{"formula": "Ta3CrW2C3", "sg": "P3m1", "case": "on the lattice of Ta3NbW2C3", "xc": "LDA", "average DOS within approximately ±0.2 eV of the Fermi level [states/eV per atom]": 0.445}
{"formula": "Re3Ru", "sg": "Imm2", "case": "uniaxial strain ∥ [001]: -1.2%", "xc": "r2SCAN", "average DOS within approximately ±0.2 eV of the Fermi level [states/eV per atom]": 0.684, "⟨v_F⟩ [10⁵ m/s]": 5.182, "ΔE vs. the undeformed cell [meV per atom]": 3.418, "uniaxial stress (tension positive) [GPa]": -6.286}